Calculated properties

| Crystal | Symmetry | Case | Functional | Remark | Result |
|---|---|---|---|---|---|
| Co5Ni | P4/mmm | - | DFT-r2SCAN | - | cell volume per atom 10.8 Å³/atom |
| RhTa | Pmma | - | WC | - | enthalpy of formation -0.45 eV atom⁻¹ |
| GeSi₁₁ | Pmm2 | - | DFT-HSE06 | - | calculated band gap 1.16 eV |
| B2 AlPd | - | - | DFT-r2SCAN | - | cell volume per atom 14.2 Å³/atom |
| La3CuSnSe7 | P63 | -1.5% uniaxial strain along [11-20] | DFT-PBEsol | without LO-TO splitting | top zone-centre optical mode 255 cm^-1 |
| AlAs₃Ga₂ | I4̄m2 | (001) in-plane biaxial strain of +2% | PBEsol+D3(BJ) | - | energy difference ΔE with respect to the unstrained lattice 6.000 meV per atom; average of the two in-plane principal stresses (tension taken as positive) 2.112 GPa |
| La2ZnPtO6 | R-3 | - | DFT-PBEsol | - | incompressibility 169 GPa |
| BaSnZn | P6₃/mmc | - | DFT-PBEsol | - | mean density of states in a window of roughly ±0.2 eV centred on EF 0.284 states/eV per atom; intraband plasma frequency ωp (isotropic average) 1.878 eV; basal-plane Drude plasma energy ħω_p 2.171 eV; c-axis Drude plasma frequency 1.078 eV; orientationally averaged ρλ figure of merit 67.12 10⁻¹⁶ Ω m²; ρ0λ within the basal plane 53.52 10⁻¹⁶ Ω m² |